Simulation summary

LaNbPO (100) (P4/nmm), thickness t = 12.0 Å
functional: DFT (PBEsol)
density of electronic states g(E) within roughly 0.2 eV on either side of the Fermi level: 0.412 states/eV per atom